Computed values

K4Cu2Te2S [P-1], Ni(Cu) center | the study of a defect (r2SCAN, along one configuration coordinate) | defect Huang-Rhys factor S 14.9 | room-temperature linewidth of the acceptor emission band 0.31 eV